## galena (PbS) (space group Fm-3m), interstitial Cl
r²SCAN+rVV10 results
remark: the guest may have taken a host atom's site
shortest Cl–Pb separation, defect charge +1: 3.04 Å